MoV2S6 [R-3], on the lattice of MoSn2S6
functional: rVV10
magnetization M: 0.44 Bohr magnetons per atom

MnTiF$_{6}$ (manganese(II) hexafluorotitanate) [Fm$\bar{3}$m], +2% uniaxial strain along [111]
functional: HSE06 hybrid DFT
magnetization M: 0.62 Bohr magnetons per atom

MnGa$_{2}$In$_{6}$ [P$\bar{6}$2m]
functional: PBEsol+SOC
magnetization M: 0.39 Bohr magnetons per atom

Ta$_{3}$Co$_{2}$In$_{3}$ [P$\bar{6}$2m]
functional: HSE06 hybrid DFT
magnetization M: 0.31 Bohr magnetons per atom